We ran r²SCAN on a Zn atom (bonded to 4 O; 3.44 Å from the defect) at an O vacancy (charge 0; the missing O was bonded to 2 Ga and 1 Zn; nearest metals Ga at 1.5 Å, Ga at 1.8 Å, Ga at 3.2 Å, Zn at 3.3 Å and Zn at 3.4 Å) in amorphous In-Ga-Zn-O (In:Ga:Zn = 1:1:2) (remark: not checked against measurements; a learned potential made the glass; includes a lasting rearrangement of the glass; with the core hole its sign may differ) and found that its initial-state Zn 1s core-level binding energy shift relative to the Zn average in the defect-free film is -0.22 eV and its Zn 1s BE shift (initial state only, same atom, defective minus pristine) is -0.01 eV.
We ran r²SCAN ΔSCF on HSE06 geometries on a Zn atom (bonded to 4 O at 1.87 to 2.26 Å; 2.3 Å from the defect's centre; 0.8 Å into the amorphous InGa3Zn2O8 from the interface) at a Ga vacancy with added 2 H (charge -1; 2.4 Å into the amorphous InGa3Zn2O8 from the interface) in a stack of amorphous InGa3Zn2O8 capped with amorphous Al2O3 (remark: atoms' shifts narrowly missed their lab check; one small model of the interface; includes a wider rearrangement of the stack) and found that its Zn 2p chemical shift from the average binding energy in the bulk-like region of the amorphous InGa3Zn2O8 in the absence of the defect is 0.06 eV.
We ran rev-vdW-DF2 on solid Dy(iPr-guan)3 (molecular crystal, space group P-1, Z = 2 in the primitive cell) and found that its density is 1.325 g/cm3 and its frequency of the lowest optical mode at the Γ point is 26 cm^-1.
We ran r²SCAN on Pt on the Zr site in ZrN (space group Fm-3m) and found that its Pt Bader charge is -0.14 e, its Pt site moment, m(Pt) is 0.0 Bohr magnetons, its Ω_rel is 5.0 Å3, its shortest Pt-N interatomic distance is 2.07 Å and its shortest Pt-Zr interatomic distance is 2.59 Å.
When Ru self-diffusion along the coincidence interface of Ru(0001) with two sheets of graphene (13:16 interface supercell, layers twisted by 13.9°, graphene lattice strained -1% and -1%) is calculated with RPBE+D4 (remark: the same calculation in r2SCAN missed its lab check; an idealized interface; its dispersion energy is unsure), the ruthenium self-interstitial migration barrier, [2-1-10] direction is 0.68 eV and the ruthenium self-interstitial migration barrier, [01-10] direction is 0.68 eV.
When an O atom (bonded to 2 In and 2 Zn; 3.28 Å from the defect) at interstitial H (charge +1; as a hydroxyl; nearest metals Ga at 2.5 Å, In at 2.5 Å, In at 2.6 Å, Ga at 2.7 Å and In at 2.8 Å) in amorphous In-Ga-Zn-O (In:Ga:Zn = 4:2:3) is calculated with HSE06 on r²SCAN geometries (remark: such values missed their lab check; a learned potential made the glass), the ¹⁷O quadrupolar coupling constant C_Q is 2.08 MHz.
When the initial uptake of dicarbonyl(cyclopentadienyl)cobalt after the inhibitor bis(dimethylamino)dimethylsilane (100 Pa; a layer with a one-molecule gap in each cell wherever it stays, which leaves SiOCH with none) on clean Ru(0001) vs. methylated amorphous SiO2 as a proxy for SiOCH, with Si-CH3 and OH densities of 2.8 and 1.4 nm⁻² (under 10 Pa of precursor) is calculated with transition-state theory on optB88-vdW//r²SCAN+rVV10 (no better than guessing on published processes) (remark: r2SCAN+rVV10 missed its lab check on sticking probabilities; first steps on ideal surfaces, not a film's selectivity; one patch of a glass that a learned potential made; the slab may have a lower form; this approach missed its lab check on selectivity; uptake on Ru(0001) may be too high), the log10 of the uptake selectivity for Ru(0001) over SiOCH (ratio of rates) at 150 °C is 15.0, the log10 of the uptake selectivity for Ru(0001) over SiOCH (ratio of rates) at 250 °C is 12.6 and the log10 of the uptake selectivity for Ru(0001) over SiOCH (ratio of rates) at 350 °C is 11.3.
We ran PBEsol + harmonic transition-state theory on rescaled r²SCAN geometries and vibrations on H_i diffusion in Zr (space group P63/mmc) (tunnelling ignored, direction of most rapid transport, little directional dependence) (remark: the same calculation in r2SCAN missed its lab check on activation energies) and found that its log10 of the diffusion coefficient in m²/s at 100 °C is -12.5, its log10 of the diffusion coefficient in m²/s at 400 °C is -9.7, its log10 of the diffusion coefficient in m²/s at 800 °C is -8.4, its activation energy for diffusion from the Arrhenius slope at 400 °C is 0.47 eV and its log10 of the diffusion pre-exponential factor D0 (m²/s) at 400 °C is -6.1.
We ran GGA-PBEsol on a perfect crystal of C11b WSi2 (pulled normal to (101) at 0 K with the lateral lattice held and no shear, in its smallest cell, which allows no slip) (remark: not checked against measurements) and found that its ideal tensile strength σ_max (peak normal stress) is 43.6 GPa.
We ran RPBE + a wind-force scattering model on the jump of one host Al atom into a neighboring Al vacancy in Al3Ti (space group I4/mmm) (2.71 Å hop from the Al 4d site to a symmetry-equivalent site, Δr = (-0.5, -0.5, 0) in fractional coordinates, D022 phase) (remark: the same calculation in r2SCAN missed its lab check; the scattering model may not suit this case; its sign is often wrong in transition metals) and found that its K (= Z*w·ρ, j ∥ jump direction, negative along the electron flow) is -127 uOhm cm.
We ran ωB97M-V//PBE0-D3(BJ) on the gas-phase reaction Nb(NEt2)5 → NbH(NEt2)4 + EtN=CHMe (remark: not checked against measurements) and found that its one-step activation enthalpy at 298 K is 138.9 kJ/mol, its one-step Gibbs energy of the transition state relative to the reactants at 298 K and 1 bar is 140 kJ/mol, its one-step Gibbs energy of the transition state relative to the reactants at 500 K and 1 bar is 140 kJ/mol and its one-step Gibbs energy of the transition state relative to the reactants at 700 K and 1 bar is 141 kJ/mol.
When a Hf atom (in Cl3Hf; bonded to 3 Cl, and to 2 O of the surface) of the adsorbed product of the step O-H* + HfCl4 → O-HfCl3* + HCl on (10-10) surface of AlN with one OH group bound to each outermost aluminum atom and one hydrogen atom to each outermost nitrogen atom (adsorption density 1.08 nm⁻²) is calculated with PBEsol ΔSCF on r²SCAN+rVV10 geometries (remark: not checked against measurements; the surface is metastable, as it has a lower form; the product may have lower forms; less sure for a transition metal in a compound), the Hf 4f7/2 binding energy shift relative to Hf bonded to 4 Cl in gas-phase HfCl4 is -2.61 eV.
We ran TASK on interstitial C near the interface of SiO2 with the polar 4H-SiC faces, (0001) and (000-1) (1.0 Å into the amorphous SiO2 from interface 1, the Si face, (0001), of 4H-SiC against SiO2, bonded to 1 H + 1 O + 1 Si at charge +2, bonded to 1 O + 3 Si at charge -2) (remark: one site in one model; shallow levels aren't counted; the defect moves or rebonds away from this site) and found that its stable charge state across the 4H-SiC band gap is 0.00 e.
When one Ru atom on a free-standing octahedral (1T) PtSe2 monolayer missing one Se atom from the upper face and a nearest Se atom from the lower face is calculated with RPBE on r²SCAN+rVV10 geometries (remark: the same calculation in r2SCAN+rVV10 missed its lab check; a lower state that displaces an atom of the sheet isn't counted), the binding energy at the global-minimum site with respect to the free atom, positive if bound is 4.00 eV and the energy at the most stable site relative to an adatom on the pristine sheet is -1.41 eV.
When B on the Zr site in monoclinic ZrO2 (space group P21/c) (charge state -1, off-site B (interstitial–vacancy-like), free-carrier scattering neglected, defect concentration 1×10²⁰ cm⁻³, directionally averaged) is calculated with r²SCAN + T-matrix and Boltzmann transport (remark: this method missed its lab check on dopants that give free carriers; the defect's scattering is probably a little low; the host's anharmonic force constants fit less well than usual), the phononic thermal conductivity kph at 200 K is 11.6 W/mK, the phononic thermal conductivity kph at 400 K is 6.66 W/mK and the phononic thermal conductivity kph at 600 K is 4.88 W/mK.
When an In atom (neighbours O at 2.12, 2.13, 2.18, 2.19 and 2.29 Å; nearest metal Ga at 3.06 Å; 5.94 Å from the defect) at an O vacancy holding one H (charge 0; as H on metal; the missing O was bonded to 3 In; nearest metals In at 1.9 Å, In at 2.1 Å, Ga at 3.2 Å, In at 3.3 Å and In at 3.5 Å) in amorphous In-Ga oxide (In:Ga = 1:1) is calculated with r²SCAN (remark: not checked against measurements; a learned potential made the glass; it may ionize in a larger cell; this method's Ga and In couplings were 30 to 70% too small in two measured radicals; the isotropic part lacks core polarization; this form is never the stable one in HSE06), the A_iso(¹¹⁵In) is 126 MHz, the weakest principal hyperfine coupling to the indium-115 nucleus is 125 MHz, the intermediate-magnitude principal value of the ¹¹⁵In hyperfine tensor is 126 MHz and the A_max(¹¹⁵In) (hyperfine principal value of largest magnitude) is 126 MHz.
When an In atom (bonded to 6 O; 3.97 Å from the defect) at an O vacancy holding one H (charge -1; as H on metal; the missing O was bonded to 2 Ga and 1 Zn; nearest metals Ga at 1.9 Å, Zn at 2.5 Å, Ga at 2.9 Å, Ga at 3.1 Å and In at 3.6 Å) in am-InGaZnO4 is calculated with LAK on r²SCAN geometries (remark: such values missed their lab check, which had only other elements; a learned potential made the glass; metals trap two of the electrons, and in HSE06 such forms are almost never as stable as charge +1; includes a lasting rearrangement of the glass), the indium-115 quadrupolar coupling C_Q is 191 MHz.
When a free pair of neutral neon and titanium atoms (zero of energy at infinitely separated atoms, lowest electronic state obtained) is calculated with scalar-relativistic LDA (remark: not checked against measurements), the interaction energy at a separation of 0.4 Å is 977.0 eV, the interaction energy at a separation of 0.45 Å is 707.5 eV, the interaction energy at a separation of 0.5 Å is 510.9 eV, the interaction energy at a separation of 0.6 Å is 277.4 eV, the interaction energy at a separation of 0.7 Å is 161.9 eV and the interaction energy at a separation of 0.8 Å is 101.2 eV.
When an O atom (neighbours Zn at 2.01 Å (which has 4 O), Zn at 2.08 Å (5 O), Zn at 2.11 Å (4 O), In at 2.23 Å (6 O)) in amorphous In-Ga-Zn oxide (In:Ga:Zn = 1:3:6) (defect-free, quenched sample 2, 1 eV broadening, energy scale calibrated to ZnO's measured peak) is calculated with r²SCAN with a full core hole (remark: such values missed their lab check; a learned potential made the glass), the O K-edge XANES onset energy at σ = 0.25 Mb is 531.48 eV, the O K-edge XAS centroid (528–548 eV) is 538.63 eV, the position of the 1st of 2 absorption peaks at the O K edge is 533.6 eV and the energy position of oxygen K-edge XANES peak 2 of 2 is 542.5 eV.
We ran ωB97M-V//r²SCAN+rVV10 with a CCSD(T) cluster correction on the reaction SnCl4(g) + H* → SnCl3* + HCl(g) (exchange with a surface group; the two bonds swap partners) at a surface Ge atom next to Si on H-terminated Si(001)-(2×1) (2.36 nm² surface cell) (remark: not checked against measurements) and found that its adsorption energy before reaction (negative if bound) is -0.46 eV, its energy change on going from the separated reactants to the separated products is -0.60 eV, its E(adsorbed products) − E(separated reactants), before desorption is -0.84 eV and its energy of desorption of the gaseous product is 0.24 eV.
When breakdown of CF3CO already adsorbed on rhodium (111) into CF3* and CO* is calculated with RPBE//rev-vdW-DF2 (remark: not checked against measurements), the ΔEr (each adsorbed species calculated separately) is -0.99 eV.
When a regular Si-Si bond with added F near the interface of nitrided SiO2 on Si(001) (at a depth of 1.2 Å in the Si from interface 1) is calculated with HSE06 (remark: one site in one model; this method missed its lab check), the trap energy ET − EV for the +1/-1 transition, referenced to the Si valence band is 0.87 eV.
We ran ωB97X-D3(BJ) on gaseous InMe(iPr)⁺ (singlet, cation of: isopropyl(methyl)indium) and found that its charge on the In atom from Hirshfeld population analysis (HPA) is 0.89 e, its net Hirshfeld charge on the Me ligand is 0.00 e and its Hirshfeld charge of the iPr ligand is 0.11 e.
We ran r²SCAN on an extra O atom at an interstitial site in a stack of monoclinic HfO2(001) between TiN(111) electrodes (d = 0.9 Å from the electrode's outermost plane, interface 1, 6.3×10¹³ cm^-2) (remark: one site in one model; not checked against measurements) and found that its defect formation energy, EF set by the metal electrode, μ from the total energy of the O2 molecule is -5.35 eV.